Simulation summary

## rhombohedral antimony, tin substitutional, 1-in-32 replacement
rSCAN results
remark: doubtful
DOS within ~0.4 eV of E$_F$: 0.154 states/eV per atom

## α-cristobalite-like CO2 (P41212), (101) surface, 9.9 Å film
DFT-PBE results
calculated direct band gap: 4.732 eV

## MgPbSeTe (R3m, no. 160), (11$\bar{2}$0) face, d$_{slab}$ = 4.3 Å
DFT-PBE results
average nearest-neighbor distance ⟨d$_{NN}$⟩: 2.698 Å
distance between the top and bottom atomic planes of the slab: 2.576 Å
shortest interatomic distance: 2.576 Å

## ordered PdSe$_{0.5}$S$_{1.5}$ (Pc, no. 7)
rev-vdW-DF2 results
remark: doubtful: it relaxed to a cell whose proportions differ from the given one's by over 8%
formation energy per atom: -0.37 eV per atom

## Al$_6$Zr$_{10}$O (P$\bar{3}$1m, no. 162), neutral aluminum self-interstitial, simulation box of 34 atoms
DFT-PBE results
DOS within ~0.4 eV of E$_F$: 0.831 states/eV per atom

## TlSbSn$_2$O$_6$ (Amm2, no. 38), (0 1 0) face, d$_{slab}$ = 8.6 Å
optB88-vdW results
remark: doubtful: it includes the strain energy of another functional's geometry
surface energy γ: 0.91 J/m^2

## Hf8C5 (R-3m)
DFT-r2SCAN results
length of lattice vector a: 6.553 Å
unit-cell parameter c: 15.98 Å

## Bi$_2$O$_2$Se (bismuth oxyselenide) (I4/mmm, no. 139), (1 0 0) face, d$_{slab}$ = 7.7 Å
HSEsol results
calculated band gap: 2.11 eV

## ordered Si$_{0.25}$Ge$_{0.75}$O$_2$ (P3, no. 143)
DFT-PBEsol results
V/N: 16.7 Å3/atom

## Zn$_3$SSe$_2$ (P3m1, no. 156)
HSE06@PBE results
calculated band gap: 2.25 eV

## InScO$_3$ (C2/m, no. 12)
DFT-PBEsol results
remark: doubtful
hole effective mass m$_h$* harmonically averaged over directions: 1.686 m_e

## LiMg2Sn (Cm), (010) surface, 10.0 Å film
DFT (LDA) results
surface energy γ: 0.66 J/m^2